First-principles data

Task: estimate the HLE17 result for monoclinic Sc₂NbSiO₇ (Cm) (at the lattice parameters of Sc₂NbVO₇) (remark: doubtful: a missing or small moment may come from starting with too little spin, or none).
Answer: mean density of states in a window of roughly ±0.4 eV centred on EF 0.443 states/eV per atom

Q: What does mBEEF give for tetragonal Pt₄Ni₃PdSi₄ (I4̄2m)?
A: The mean density of states in a window of roughly ±0.4 eV centred on EF is 0.170 states/eV per atom.